Compound  System  Functional  Remark  ε(+2/+1) − E_VBM, In0.5Ga0.5As [eV]
V_As + H near the Al2O3/In0.5Ga0.5As(001) interface with cation termination  interface 1 (cation-terminated upper (001) face of In0.5Ga0.5As under Al2O3), 7.9 Å into In0.5Ga0.5As  HISS  one site in one model; a metastable level in HSE06; the same calculation in HSE06 missed its lab check  0.59